Calculated properties

## AgNbNi₄ (F-43m)
GGA-PBEsol results
DOS near EF (about ±0.4 eV): 0.753 states/eV per atom
polycrystalline shear modulus in the Voigt-Reuss-Hill approximation: 103.4 GPa
Hill Young's modulus EH: 268.4 GPa
c11: 335.0 GPa
c12: 164.2 GPa
c44: 117.5 GPa

## La2Co2NiPtAs4 (C222)
optB88-vdW results
DOS near EF (about ±0.4 eV): 0.752 states/eV per atom
spin polarisation in the vicinity of the Fermi level: -21.75 %
maximum site-projected spin moment: 0.845 Bohr magnetons

## Ti3NbPd2 (P4/mmm)
GAM results
DOS near EF (about ±0.4 eV): 1.433 states/eV per atom

## CaSb₂Zr (Cm)
GGA-PBEsol results
DOS near EF (about ±0.4 eV): 0.352 states/eV per atom

## BaCaGa (P-1)
BEEF-vdW results
DOS near EF (about ±0.4 eV): 0.804 states/eV per atom

## AlIn₃P₂ (Ibam), in the Na₃AlP₂ lattice
GGA-PBEsol results
DOS near EF (about ±0.4 eV): 0.406 states/eV per atom

## CoGeSn (F-43m)
LDA results
DOS near EF (about ±0.4 eV): 0.580 states/eV per atom
mixing enthalpy with respect to Fm-3m CoSn₂ and Fm-3m CoGe₂: 45.24 meV atom⁻¹
highest phonon frequency at q = 0 for the cell used in the calculation: 221.4 cm^-1

## Al₄C₂MnV₃Y₂ (Fmmm)
rMS-RPBEl results
remark: not the ground state
DOS near EF (about ±0.4 eV): 0.494 states/eV per atom
spin polarisation in the vicinity of the Fermi level: -4.07 %
maximum site-projected spin moment: 2.633 Bohr magnetons

## Mo2RuRh3Si2 (I4mm)
r2SCAN+SOC results
DOS near EF (about ±0.4 eV): 0.475 states/eV per atom

## pyrite-type O₂Ru
GGA-PBEsol results
DOS near EF (about ±0.4 eV): 0.533 states/eV per atom

## L12-ordered CoPt₃
GGA-PBEsol results
DOS near EF (about ±0.4 eV): 1.329 states/eV per atom
spin polarisation in the vicinity of the Fermi level: -42.95 %
highest phonon frequency at q = 0 for the cell used in the calculation: 229.2 cm^-1
maximum site-projected spin moment: 1.936 Bohr magnetons
measured: ordered moment = 1.64 μB (Cu3Au type, for Co, atomically ordered)

## FeIr₅ (Cmmm), +2.4% [100] uniaxial strain
v2-sregTM results
DOS near EF (about ±0.4 eV): 1.012 states/eV per atom
maximum site-projected spin moment: 2.836 Bohr magnetons